1. amorphous InGaZnO4 (cooled at 270 K/ps), O atom (bonded to 2 In and 1 Zn at 1.88 to 2.10 Å), defect-free, quenched sample 8: r2SCAN with semicore states (remark: such values missed their lab check; a learned potential made the glass) NQCC C_Q for ¹⁷O 4.34 MHz